Computed values

Ba3Ga2 [C2/c], (1 1 0) slab, d_slab = 12.3 Å by PET-OMat-S (machine-learned potential) -> surface energy per unit area 0.24 J/m²
IrNdSi3 [I4mm], (1 0 0) slab, d_slab = 8.4 Å by DFT-PBEsol -> surface energy per unit area 1.49 J/m²
NbNi2 [P63/mmc], (10-10) slab, d_slab = 8.2 Å by SevenNet-0 (machine-learned potential) -> surface energy per unit area 1.78 J/m²
Cr2C [R-3m], (11-20) surface, 6.9 Å film by DFT-r2SCAN (remark: doubtful: it includes the strain energy of another functional's geometry) -> surface energy per unit area 3.01 J/m²
Al3Co [P63/mmc], (0001) slab, d_slab = 3.7 Å by r²SCAN+SOC -> surface energy per unit area 1.83 J/m²
La2CoAg [P21/m], (010) surface, 6.7 Å film by DFT-PBEsol -> surface energy per unit area 0.78 J/m²
La2Rh [R-3m], (11-20) slab, d_slab = 6.4 Å by DFT-r2SCAN -> surface energy per unit area 0.92 J/m²
Pd4PtRh [C2/m], (0 0 1) slab, d_slab = 8.4 Å by DFT-r2SCAN -> surface energy per unit area 1.78 J/m²
YNb2O6 [C2/m], (010) surface, 3.8 Å film by SevenNet-0 (machine-learned potential) -> surface energy per unit area 0.57 J/m²
Ba2Zr3O8 [C2/m], (110) surface, 17.2 Å film by rigid-ion Morse (force field) -> surface energy per unit area 1.26 J/m²
Ir4CoAl5 [P4/mmm], (110) surface, 6.3 Å film by DFT-PBEsol -> surface energy per unit area 2.29 J/m²
Co4NiPd [P3m1], (11-20) slab, d_slab = 6.3 Å by DFT-HSE06 (remark: doubtful: it includes the strain energy of another functional's geometry) -> surface energy per unit area 1.56 J/m²